DFT results

Calculations on Si4GeC3 (space group P-43m, #215) with AM05 (remark: doubtful: it includes the strain energy of another functional's geometry) yield a ΔH_mix relative to SiC (F-43m) and SiGe (F-43m) of 394.9 meV/atom. With r²SCAN, we obtain for Si2GeC (space group P-4m2, #115) (remark: doubtful: it includes the strain energy of another functional's geometry) a ΔH_mix relative to SiC (F-43m) and SiGe (F-43m) of 458.3 meV/atom. Calculations on Si4Ge3C (space group P-43m) with PET-OMAD-S (machine-learned potential) yield a ΔH_mix relative to SiC (F-43m) and SiGe (F-43m) of 223.2 meV/atom.